Computed values

crystal	space group	system	functional	remark	result
amorphous InGaZnO4 with a low mass density of 5.53 g cm⁻³	-	Ga atom (bonded to 5 O; 2.44 Å from the defect) at interstitial H (charge +1; as a hydroxyl; nearest metals Zn at 2.4 Å, Zn at 2.4 Å, Zn at 2.4 Å, Ga at 2.4 Å and In at 2.7 Å)	LAK on r²SCAN geometries	such values missed their lab check; a learned potential made the glass	quadrupole coupling C_Q of ⁷¹Ga 18.9 MHz
oxygen interstitial (O_i) in amorphous In-Ga oxide with In:Ga = 1:2	-	site forming a peroxide in charge state 0, one O bonded to Ga (1.95 Å) and In (2.36 Å), the other to Ga (1.91 Å) and In (2.17 Å), Fermi level at the CBM, relative to ½O2	hybrid DFT (HSE06)	a learned potential made the glass; not checked against measurements, and a related check on crystals missed; one site in one model	formation energy (charge 0) 1.33 eV
baddeleyite-type HfO2	-	F–N defect pair (FO–NO), 0 charge state, on two oxygen sites, the first with 3 hafnium neighbors at 2.04–2.14 Å, the second with 4 at 2.14–2.25 Å	DFT (r2SCAN)	-	Bader charge of O (one atom 4.7 Å from the defect's centre) -1.30 e; Bader charge of O (one atom 5.0 Å from the defect's centre) -1.34 e; Bader charge of O (one atom 5.2 Å from the defect's centre) -1.35 e
amorphous In-Ga-Zn-O (In:Ga:Zn = 2:1:1)	-	O atom (neighbours Ga at 1.87 Å (which has 5 O), Ga at 1.89 Å (4 O), In at 2.12 Å (5 O)), defect-free, melt-quenched sample 2, broadened by 1 eV, energy scale aligned to the experimental peak of ZnO	r²SCAN with half a core hole	such values missed their lab check; a learned potential made the glass	onset of the O K-edge absorption (where the cross-section reaches 0.25 Mb) 532.59 eV; centroid of the O K-edge absorption (over 528 to 548 eV) 538.83 eV; peak energy of the O K-edge absorption (the only peak) 535.3 eV
Lu,Ta co-doped antipolar orthorhombic Pbca ZrO2 with 12.5% Lu and 12.5% Ta on the cation sites	-	relaxed lattice parameters and positions (zero stress), one Zr24Lu4Ta4O64 SQS, no configurational averaging	r²SCAN+rVV10	not checked against measurements	shortest edge of the pseudocubic cell 5.029 Å; middle edge of the pseudocubic cell 5.085 Å; longest edge of the pseudocubic cell 5.251 Å
amorphous Ga2O3	-	O atom (bonded to 3 Ga at 1.88 to 1.90 Å) (the highest in coupling of 3 such), defect-free, quenched sample 1	HSE06 on r²SCAN geometries	such values missed their lab check; a learned potential made the glass	quadrupole coupling C_Q of ¹⁷O 6.30 MHz
amorphous gallium-zinc oxide (5:1 Ga:Zn)	-	H atom (neighbours Ga at 1.62 Å (which has 3 O), Ga at 1.95 Å (3 O); nearest O at 2.70 and 2.72 Å) at an O vacancy holding one H (charge 0; as H on metal; the missing O was bonded to 3 Ga; nearest metals Ga at 1.7 Å, Ga at 2.2 Å, Ga at 2.3 Å, Zn at 3.2 Å and Ga at 3.5 Å)	DFT (r2SCAN)	a learned potential made the glass; this form is never the stable one in HSE06	net s spin on the atom (in its PAW sphere) 0.010 electrons
amorphous In-Ga-Zn-O (In:Ga:Zn = 2:3:1)	-	O atom (bonded to 1 In and 2 Ga; 2.07 Å from the defect) at interstitial H (charge +1; as a hydroxyl; nearest metals Ga at 2.4 Å, In at 2.4 Å, Zn at 2.5 Å, Ga at 2.6 Å and Ga at 2.9 Å)	DFT (r2SCAN)	not checked against measurements; a learned potential made the glass; without the cell's charged background, about 0.2 eV higher per unit of positive charge; with the core hole its sign may differ	initial-state O 1s binding-energy shift (relative to its element's mean in the defect-free film) 0.23 eV; initial-state O 1s binding-energy shift (relative to the same atom without the defect) 0.13 eV
single Bi adatom on Ru(0001), with a quarter layer of O in hcp hollows (2×2)	-	before reaction with the surface	r²SCAN+rVV10	this method missed its lab check; the slab's magnetism may be an artefact	binding energy against the free atom (positive if bound) 3.73 eV
an adlayer of NH on Hf/N-terminated HfN(100)	-	1.03 nm² cell	RPBE//rev-vdW-DF2	not checked against measurements; at best metastable in rev-vdW-DF2; the program warned about an electronic state; may be far too high, as forms that rebuild the surface were set aside	mean formation energy per adsorbate (5.8 per nm², against NH3(g) and H2(g)) 0.09 eV
Ca/Ti co-substituted wurtzite AlN with cation-site fractions of 8.33% Ca and 8.33% Ti	-	(0001) growth plane, +2% biaxial strain, disorder represented by a single quasi-random Al40Ca4Ti4N48 supercell	r²SCAN+rVV10	-	density 3.236 g/cm³; effective polar phonon frequency (perpendicular to c) 595 cm-1; effective polar phonon frequency (along c) 525 cm-1
reaction Sn(OH)3-OSn(OH)2CH3 + H3PO4 (aqueous Sn–O cleavage, tin-oxo resist cluster model)	-	3 additional explicit H₂O, etchant at 1 mol L⁻¹, path starting with binding of the new group at the metal center	LC-ωPBE-D3(BJ)/SMD//B3LYP-D4	this method missed its lab check; the change with temperature is unreliable; rough, as its top isn't a saddle; the metal has fewer neighbors than in many solids, so may react far more easily than its film; the metal may hold too few waters; ωB97M-V's barriers on metals are below measured ones; forms with a further bridge, which can be much lower, were left out	log10 of the Eyring rate per bond in s⁻¹ (80 °C, 1 mol/L of etchant) 5.3; log10 of the Eyring rate per bond in s⁻¹ (160 °C, 1 mol/L of etchant) 6.7
hydrated C2H5N4⁺ ion in solution	-	singlet, protonated at ring N ×2; ligand, in any protonation state: 3-amino-1,2,4-triazole	ωB97M-V/SMD//B3LYP-D4 with no outer waters	-	intrinsic atomic orbital charge on the most negative donor atom -0.39 e; intrinsic atomic orbital charge on the most positive H 0.394 e
dissociative electron attachment to gas-phase AlHBr yielding Br⁻ and AlH	-	-	PBE0-D3(BJ)//ωB97X-D3(BJ)	not checked against measurements	thermochemical threshold energy at 0 K -0.14 eV
Si_Al substitutional defect at the Σ9 (221)[1-10] symmetric tilt GB in NiAl (CsCl type)	-	1 solute atom per 0.74 nm²	DFT (PBEsol)	not checked against measurements; the cut leaves faces that lie above the crystal's plain ones	Rice-Wang change in the work of separation per solute atom (negative if embrittling) (solute at its most stable site on either fracture surface) -0.17 eV
NbSi2	P6222	site-exchange disorder, LRO parameter 0.76, ordered = 1, random = 0	DFT (PBEsol)	-	typical distance from Nb to the nearest Nb 3.03 Å; typical distance from Nb to the nearest Si 2.59 Å; typical distance from Si to the nearest Si 2.53 Å